Ba7Sc6Al2O19 in P6_3/mmc was studied in HSE06, where its calculated direct band gap equals 3.82 eV and its calculated band gap including spin-orbit coupling equals 3.82 eV. AgMg2Nb2O8 in P-1 was studied in HSE06, where its calculated direct band gap equals 2.11 eV. Within HSE06, SrGdCuSe3 in Pnma is found to have a calculated direct band gap of 1.88 eV. Within HSE06, K3NdY2Se6 in C2/m (remark: 4f levels left out) is found to have a calculated direct band gap of 3.20 eV.